compound & space group & system & theory & result \\
\hline
Ti3Co3Si2Ge & P-6 & +2% biaxial strain in the (0001) plane, other dimensions held & PBEsol & density of states within about 0.2 eV of the Fermi level 0.849 states/eV per atom; spin polarisation near the Fermi level 6.51 %; largest spin moment on one atom 0.215 μB; energy relative to the unstrained cell 12.98 meV/atom; mean in-plane stress, positive in tension 7.700 GPa \\
monoclinic ZrHf$_{3}$Se$_{5}$Te$_{3}$ & Pm & under biaxial strain of -4.5% in the (001) plane & HSE06 & computed band gap 0.00 eV \\
tetragonal ZrO$_{2}$ & I4$_{1}$/amd & cell parameters taken from TiO$_{2}$ & r2SCAN & hole mass (harmonic mean over directions) 0.948 m_e \\
monoclinic NiCo$_{2}$Fe & P2/m & cell parameters taken from FeCo$_{2}$Pd & PBEsol & mean distance to the nearest neighbour 2.554 Å; mean distance from the Ni site to its 12 nearest neighbours 2.565 Å \\